Computed values

r2SCAN+rVV10 predicts that the (0001) PdAlTe2 surface (space group R-3m, no. 166) has a specific surface energy of 0.2 J/m^2. r2SCAN+rVV10 gives the (100) K6Bi2O surface (space group C2/m, no. 12) a specific surface energy of 0.2 J/m^2. r²SCAN predicts that the (001) surface of W9InAs2 (space group P4/mmm) has a specific surface energy of 0.3 J/m^2. GGA-PBEsol gives the (0001) CaMg3Pt2Ga2 surface (space group P3m1, no. 156) a specific surface energy of 0.5 J/m^2. r²SCAN gives the (11-20) Rb2Ba2Ca3H12 surface (space group R-3, no. 148) a specific surface energy of 0.5 J/m^2. r²SCAN predicts that the (0001) Li2Ni2Ga3 surface (space group R3m, no. 160) (non-spin-polarized) (remark: perhaps lowered by a distortion) has a specific surface energy of 0.7 J/m^2. r²SCAN gives the (001) RaRhAl4 surface (space group Pmma, no. 51) a specific surface energy of 0.6 J/m^2. r²SCAN predicts that the (10-17) AgIrO2 surface (space group R-3m, no. 166) (remark: may be polar) has a specific surface energy of 1.1 J/m^2. r2SCAN+rVV10 gives the (012) PbGa2S4 surface (space group Fddd, no. 70) a specific surface energy of 0.5 J/m^2. r²SCAN gives the (10-11) surface of LiCuZnTe2 (space group P3m1) (remark: may be polar) a specific surface energy of 0.2 J/m^2. r2SCAN+rVV10 predicts that the (110) surface of Cd30SnSe24S8 (space group P-43m) (remark: may be polar) has a specific surface energy of 0.5 J/m^2. r²SCAN gives the (001) DyRh2B2 surface (space group I4/mmm, no. 139) a specific surface energy of 1.8 J/m^2. GGA-PBEsol predicts that the (001) Cu2SeS surface (space group I-42d, no. 122) has a specific surface energy of 0.5 J/m^2. r2SCAN+rVV10 gives the (10-1) Cs6Pb5InBr18 surface (space group P-1, no. 2) a specific surface energy of 0.2 J/m^2. r²SCAN predicts that the (4-3-11) ScTi6Ru7 surface (space group R-3, no. 148) has a specific surface energy of 3.0 J/m^2. r²SCAN predicts that the (001) surface of NaBiS2 (space group P41212) has a specific surface energy of 0.3 J/m^2. RPBE predicts that the (102) NiIn3 surface (space group Cm, no. 8) (non-spin-polarized) has a specific surface energy of 0.6 J/m^2. r²SCAN gives the (001) IrPO4 surface (space group Cmcm, no. 63) (remark: may be polar) a specific surface energy of 1.4 J/m^2. r2SCAN+rVV10 gives the (211) LaYSe3 surface (space group Pnma, no. 62) a specific surface energy of 0.8 J/m^2. r²SCAN gives the (10-10) ThRu2P2 surface (space group P3221, no. 154) (remark: may be polar) a specific surface energy of 1.8 J/m^2. r²SCAN predicts that the (11-2) ZnTiSiO5 surface (space group Cc, no. 9) (remark: may be polar) has a specific surface energy of 1.2 J/m^2. GGA-PBEsol predicts that the (111) Cr16SiB15 surface (space group Amm2, no. 38) (another termination, nonmagnetic calculation) has a specific surface energy of 2.9 J/m^2. r²SCAN predicts that the (101) TaIrB3 surface (space group Cmcm, no. 63) has a specific surface energy of 1.8 J/m^2. r²SCAN gives the (331) NbNiAl surface (space group F-43m, no. 216) (non-spin-polarized) (remark: may be polar) a specific surface energy of 2.5 J/m^2.